Computed values

r2SCAN gives Y2FeZnC [P4/mmm] (remark: metallic, and in good metals electrons carry most of the heat) a B/G ratio of 1.64, a P-wave velocity VP of 5.53 km s⁻¹, a transverse sound velocity of 3.21 km s⁻¹, an average elastic wave velocity vm of 3.56 km s⁻¹, a θ_Debye of 402 K and a κph,min of 0.95 W/mK.

r2SCAN gives Ca5Hg3 [I4/mcm] (remark: metallic, and in good metals electrons carry most of the heat) a B/G ratio of 3.48, a P-wave velocity VP of 2.84 km s⁻¹, a transverse sound velocity of 1.30 km s⁻¹, an average elastic wave velocity vm of 1.46 km s⁻¹, a θ_Debye of 139 K and a κph,min of 0.31 W/mK.

r2SCAN+U predicts that NaMnO2 [Pmmn] has a B/G ratio of 1.48, a P-wave velocity VP of 6.85 km s⁻¹, a transverse sound velocity of 4.08 km s⁻¹, an average elastic wave velocity vm of 4.52 km s⁻¹, a θ_Debye of 609 K and a κph,min of 1.7 W/mK.

r2SCAN gives Ca6AgIn [I4/mmm] (remark: metallic, and in good metals electrons carry most of the heat) a B/G ratio of 1.70, a P-wave velocity VP of 3.96 km s⁻¹, a transverse sound velocity of 2.28 km s⁻¹, an average elastic wave velocity vm of 2.53 km s⁻¹, a θ_Debye of 230 K and a κph,min of 0.44 W/mK.

r2SCAN predicts that V4MoRu [P4/mmm] (remark: metallic, and in good metals electrons carry most of the heat) has a B/G ratio of 2.62, a P-wave velocity VP of 6.61 km s⁻¹, a transverse sound velocity of 3.33 km s⁻¹, an average elastic wave velocity vm of 3.73 km s⁻¹, a θ_Debye of 466 K and a κph,min of 1.3 W/mK.

r2SCAN gives HfZr2Sn [P4/mmm] (remark: metallic, and in good metals electrons carry most of the heat) a B/G ratio of 2.41, a P-wave velocity VP of 4.33 km s⁻¹, a transverse sound velocity of 2.24 km s⁻¹, an average elastic wave velocity vm of 2.50 km s⁻¹, a θ_Debye of 266 K and a κph,min of 0.62 W/mK.

r2SCAN predicts that TaAu5 [P4/mmm] (remark: metallic, and in good metals electrons carry most of the heat) has a B/G ratio of 5.32, a P-wave velocity VP of 3.36 km s⁻¹, a transverse sound velocity of 1.30 km s⁻¹, an average elastic wave velocity vm of 1.48 km s⁻¹, a θ_Debye of 169 K and a κph,min of 0.49 W/mK.

r2SCAN predicts that monoclinic AgO has a B/G ratio of 3.80, a P-wave velocity VP of 3.67 km s⁻¹, a transverse sound velocity of 1.62 km s⁻¹, an average elastic wave velocity vm of 1.83 km s⁻¹, a θ_Debye of 228 K and a κph,min of 0.68 W/mK.

r2SCAN gives La2NiN2 [I4/mmm] (remark: metallic, and in good metals electrons carry most of the heat) a B/G ratio of 2.18, a P-wave velocity VP of 5.18 km s⁻¹, a transverse sound velocity of 2.76 km s⁻¹, an average elastic wave velocity vm of 3.09 km s⁻¹, a θ_Debye of 357 K and a κph,min of 0.90 W/mK.

r2SCAN gives HoIrGe [Pnma] (remark: metallic, and in good metals electrons carry most of the heat) a B/G ratio of 2.08, a P-wave velocity VP of 4.36 km s⁻¹, a transverse sound velocity of 2.36 km s⁻¹, an average elastic wave velocity vm of 2.63 km s⁻¹, a θ_Debye of 297 K and a κph,min of 0.73 W/mK.

r2SCAN predicts that CuPdSnS4 [Imma] (remark: metallic, and in good metals electrons carry most of the heat) has a B/G ratio of 2.65, a P-wave velocity VP of 5.10 km s⁻¹, a transverse sound velocity of 2.56 km s⁻¹, an average elastic wave velocity vm of 2.87 km s⁻¹, a θ_Debye of 319 K and a κph,min of 0.79 W/mK.

r2SCAN predicts that CsLuP2O7 [P21/c] has a B/G ratio of 1.50, a P-wave velocity VP of 4.36 km s⁻¹, a transverse sound velocity of 2.59 km s⁻¹, an average elastic wave velocity vm of 2.87 km s⁻¹, a θ_Debye of 337 K and a κph,min of 0.83 W/mK.

r2SCAN gives K2Sc2As2O [I4/mmm] a B/G ratio of 1.45, a P-wave velocity VP of 4.93 km s⁻¹, a transverse sound velocity of 2.95 km s⁻¹, an average elastic wave velocity vm of 3.27 km s⁻¹, a θ_Debye of 342 K and a κph,min of 0.75 W/mK.

r2SCAN predicts that Ag3Au2In2 [C2/m] (remark: metallic, and in good metals electrons carry most of the heat) has a B/G ratio of 4.91, a P-wave velocity VP of 3.16 km s⁻¹, a transverse sound velocity of 1.26 km s⁻¹, an average elastic wave velocity vm of 1.43 km s⁻¹, a θ_Debye of 160 K and a κph,min of 0.45 W/mK.

r2SCAN+U predicts that BaInMoF6 [P-3] has a B/G ratio of 2.58, a P-wave velocity VP of 3.07 km s⁻¹, a transverse sound velocity of 1.55 km s⁻¹, an average elastic wave velocity vm of 1.74 km s⁻¹, a θ_Debye of 199 K and a κph,min of 0.51 W/mK.

r2SCAN gives K2(H6TeO6)(NO3)2·2H2O [P21/c] a B/G ratio of 2.09, a P-wave velocity VP of 3.98 km s⁻¹, a transverse sound velocity of 2.15 km s⁻¹, an average elastic wave velocity vm of 2.40 km s⁻¹, a θ_Debye of 322 K and a κph,min of 0.93 W/mK.

Experimentally, Kr (Fm-3m) has a Debye temperature of 72 K (solid, low-temperature value). r2SCAN+rVV10 gives fcc Kr [Fm-3m] a B/G ratio of 1.66, a P-wave velocity VP of 1.57 km s⁻¹, a transverse sound velocity of 0.91 km s⁻¹, an average elastic wave velocity vm of 1.01 km s⁻¹, a θ_Debye of 86 K and a κph,min of 0.15 W/mK.

r2SCAN gives Sc2Fe2CP2 [C2/m] (remark: metallic, and in good metals electrons carry most of the heat) a B/G ratio of 1.47, a P-wave velocity VP of 6.65 km s⁻¹, a transverse sound velocity of 3.98 km s⁻¹, an average elastic wave velocity vm of 4.40 km s⁻¹, a θ_Debye of 556 K and a κph,min of 1.5 W/mK.

r2SCAN gives HfTi2NiPd3As4 [Pm] (remark: metallic, and in good metals electrons carry most of the heat) a B/G ratio of 2.43, a P-wave velocity VP of 5.02 km s⁻¹, a transverse sound velocity of 2.59 km s⁻¹, an average elastic wave velocity vm of 2.89 km s⁻¹, a θ_Debye of 338 K and a κph,min of 0.87 W/mK.

r2SCAN gives Sc2NiAg [Fm-3m] (remark: metallic, and in good metals electrons carry most of the heat) a B/G ratio of 3.07, a P-wave velocity VP of 4.94 km s⁻¹, a transverse sound velocity of 2.36 km s⁻¹, an average elastic wave velocity vm of 2.65 km s⁻¹, a θ_Debye of 302 K and a κph,min of 0.79 W/mK.

r2SCAN gives Rh2In5 [C2/m] (remark: metallic, and in good metals electrons carry most of the heat) a B/G ratio of 2.83, a P-wave velocity VP of 3.91 km s⁻¹, a transverse sound velocity of 1.92 km s⁻¹, an average elastic wave velocity vm of 2.15 km s⁻¹, a θ_Debye of 235 K and a κph,min of 0.58 W/mK.

r2SCAN gives BaCaNi4Ge2 [P-6m2] (remark: metallic, and in good metals electrons carry most of the heat) a B/G ratio of 2.42, a P-wave velocity VP of 4.48 km s⁻¹, a transverse sound velocity of 2.31 km s⁻¹, an average elastic wave velocity vm of 2.59 km s⁻¹, a θ_Debye of 289 K and a κph,min of 0.71 W/mK.

r2SCAN gives Y3HfP4 [Cmmm] (remark: metallic, and in good metals electrons carry most of the heat) a B/G ratio of 1.41, a P-wave velocity VP of 6.06 km s⁻¹, a transverse sound velocity of 3.66 km s⁻¹, an average elastic wave velocity vm of 4.04 km s⁻¹, a θ_Debye of 434 K and a κph,min of 0.97 W/mK.

r2SCAN+rVV10 gives ZrInSb [P4/nmm] (remark: metallic, and in good metals electrons carry most of the heat) a B/G ratio of 1.57, a P-wave velocity VP of 3.87 km s⁻¹, a transverse sound velocity of 2.27 km s⁻¹, an average elastic wave velocity vm of 2.52 km s⁻¹, a θ_Debye of 259 K and a κph,min of 0.56 W/mK.

r2SCAN predicts that Sr3ScNb2O9 [P-3m1] (remark: metallic, and in good metals electrons carry most of the heat) has a B/G ratio of 1.83, a P-wave velocity VP of 7.48 km s⁻¹, a transverse sound velocity of 4.21 km s⁻¹, an average elastic wave velocity vm of 4.68 km s⁻¹, a θ_Debye of 590 K and a κph,min of 1.6 W/mK.

r2SCAN gives Zn2NF [Pna21] a B/G ratio of 2.40, a P-wave velocity VP of 3.98 km s⁻¹, a transverse sound velocity of 2.06 km s⁻¹, an average elastic wave velocity vm of 2.31 km s⁻¹, a θ_Debye of 272 K and a κph,min of 0.70 W/mK.

r2SCAN gives LaMoON2 [P21/c] (remark: metallic, and in good metals electrons carry most of the heat) a B/G ratio of 2.10, a P-wave velocity VP of 6.79 km s⁻¹, a transverse sound velocity of 3.67 km s⁻¹, an average elastic wave velocity vm of 4.09 km s⁻¹, a θ_Debye of 522 K and a κph,min of 1.4 W/mK.

r2SCAN predicts that ScCo4Ga3 [P4/mmm] (remark: metallic, and in good metals electrons carry most of the heat) has a B/G ratio of 1.64, a P-wave velocity VP of 5.75 km s⁻¹, a transverse sound velocity of 3.33 km s⁻¹, an average elastic wave velocity vm of 3.70 km s⁻¹, a θ_Debye of 475 K and a κph,min of 1.3 W/mK.

r2SCAN predicts that Mg2NbPd9 [P4/mmm] (remark: metallic, and in good metals electrons carry most of the heat) has a B/G ratio of 2.61, a P-wave velocity VP of 4.90 km s⁻¹, a transverse sound velocity of 2.47 km s⁻¹, an average elastic wave velocity vm of 2.77 km s⁻¹, a θ_Debye of 333 K and a κph,min of 0.89 W/mK.

r2SCAN gives CrP4 [Cc] (remark: metallic, and in good metals electrons carry most of the heat) a B/G ratio of 1.08, a P-wave velocity VP of 7.60 km s⁻¹, a transverse sound velocity of 4.89 km s⁻¹, an average elastic wave velocity vm of 5.37 km s⁻¹, a θ_Debye of 639 K and a κph,min of 1.5 W/mK.

r2SCAN predicts that Mn3CrS6 [R-3] (remark: metallic, and in good metals electrons carry most of the heat) has a B/G ratio of 2.30, a P-wave velocity VP of 5.13 km s⁻¹, a transverse sound velocity of 2.69 km s⁻¹, an average elastic wave velocity vm of 3.01 km s⁻¹, a θ_Debye of 340 K and a κph,min of 0.84 W/mK.

r2SCAN+U predicts that cobaltaustinite (CaCo(AsO4)(OH)) has a B/G ratio of 2.00, a P-wave velocity VP of 6.23 km s⁻¹, a transverse sound velocity of 3.41 km s⁻¹, an average elastic wave velocity vm of 3.80 km s⁻¹, a θ_Debye of 508 K and a κph,min of 1.5 W/mK.